We ran r2SCAN on EuNiO2 (space group P4/mmm) and found that its net magnetization is 1.45 μB/atom.